compound	space group	method	result
Sn2AuSb7	R3m	GGA-PBEsol	ΔHf -0.01 eV/atom
Ga2Mg2O5	C2/m	DD-r2SCANH with spin-orbit coupling	computed energy band gap 5.51 eV
NbSeCl	R3m	HSE	computed smallest valence-to-conduction band separation at the same k-point 1.90 eV
PdBr2F	Immm	r2SCAN+rVV10	energy width of the hyperbolic regime 0.00 eV; C* 4; CIE L* 59; a* -3; b* value -2; flat-surface absorptance averaged over the solar spectrum 75 %